First-principles data

At the DFT-PBEsol level, the band of the symmetric Si-C stretch of CH3 bonded to Si (mixed with the Si-O stretch of O bonded to C and Si; motion of the slab's own bonds; one mode per cell) at the reacting site after the step O-H* + SiMe3(OMe) → O-SiMe2(OMe)* + CH4 on α-cristobalite SiO2(101) slab bearing 4.9 single silanols (≡Si-OH) per square nanometer of surface (supercell cross-section 1.6 nm²) (remark: the product may have lower forms) shows a mean length of the bonds involved in the stretch of 1.851 Å.